Calculated properties

At the DFT-HSE06 level, holes trapped by the film itself in melt-quenched amorphous Si-N-O (40 at.% N and 20 at.% O, balance Si) (mean of the individual site values) (remark: this method failed its lab check in oxides; a learned potential made the glass; often metastable) shows a (+2/+1) defect level above the top of the valence band of -0.50 eV, a (+2/0) defect level above the top of the valence band of -0.02 eV and a (+2/0) defect level below the bottom of the conduction band of 4.80 eV.
At the r²SCAN+rVV10 with HSE06 band edges level, a C atom occupying an O lattice site (C<sub>O</sub>) in Ba<sub>3</sub>Sb<sub>2</sub>O (Pbam, no. 55) (at the chemical potential limit most favorable to the defect) (remark: further charges may be stable) shows an E<sub>f</sub>(q = 0, E<sub>F</sub> = E<sub>VBM</sub>) of 4.21 eV.